{"compound": "gaseous IrI2", "system": "name: iridium diiodide", "method": "ωB97X-D3(BJ)", "center-to-ligand Ir-I separation [Å]": 2.475, "I-Ir-I bond angle [deg]": 180}
{"compound": "gaseous IrI3", "method": "PBE0-D3(BJ)", "remark": "a ground state's spin is unsure", "Ir-I bond length (central atom to ligand) [Å]": 2.481, "IAO atomic charge at the Ir centre [e]": 0.36, "central-atom Ir net charge from Bader charge analysis [e]": 0.25}
{"compound": "gaseous IrI(CO)", "system": "name: carbonyliodoiridium", "method": "ωB97X-D3(BJ)", "remark": "a ground state's spin is unsure", "iridium–iodine distance [Å]": 2.564, "iridium–carbon distance [Å]": 1.884, "angle between the Ir–C and Ir–I bonds [deg]": 169}
{"compound": "gaseous IrI(CO)2⁺", "system": "doublet, cation of: dicarbonyliodoiridium", "method": "ωB97X-D3(BJ)", "iridium–iodine distance [Å]": 2.464, "shortest centre–ligand Ir–C bond distance [Å]": 1.834, "longest Ir(center)–C(ligand) distance [Å]": 1.953, "C-Ir-C bond angle [deg]": 90, "θ_min(C–Ir–I) [deg]": 100, "θ_max(C–Ir–I) [deg]": 152}
{"compound": "homogeneous gas-phase protolytic reaction between IrF6 and HI producing IrF5I and HF", "method": "ωB97X-D3(BJ)", "length of the new iridium–iodine bond in the first reaction product [Å]": 2.56, "MBO of the newly formed Ir–I bond in product 1": 0.92, "net atomic charge of Ir in the first product by Hirshfeld partitioning [e]": 0.63, "interatomic distance R(H-F) of the newly created bond in the second product [Å]": 0.93, "MBO(H–F) for the new bond in the second product": 0.97}